Calculated properties

We ran EAM (force field) on AgPt2 (10-10) [P-3m1] (film thickness 11.9 Å) and found that its surface energy is 2.03 J/m2.
We ran LDA on AlGa2P3 (100) [C2] (film thickness 5.8 Å) (remark: doubtful: it includes the strain energy of another functional's geometry) and found that its surface energy is 1.11 J/m2.
When double perovskite NiMnLa2O6 (010) [P2_1/c] (film thickness 10.8 Å) is calculated with SevenNet-0 (machine-learned potential), the surface energy is 1.04 J/m2.
When Cr2ReO6 (100) [P4_2/mnm] (film thickness 6.7 Å) is calculated with SevenNet-0 (machine-learned potential), the surface energy is 1.08 J/m2.
We ran PET-OMat-S (machine-learned potential) on Sc5S6 (010) [C2/m] (film thickness 16.3 Å) and found that its surface energy is 1.39 J/m2.
When NiLaBN (100) [P4/nmm] (film thickness 3.7 Å) is calculated with PBEsol, the surface energy is 1.65 J/m2.
We ran HISS on the (110) surface of ScMoO4F [C2/m] (10.5 Å film) (remark: doubtful: it includes the strain energy of another functional's geometry) and found that its surface energy is 0.57 J/m2.
When Cu4Ag5 (10-10) [P31m] (film thickness 16.5 Å) is calculated with MEAM (force field), the surface energy is 0.92 J/m2.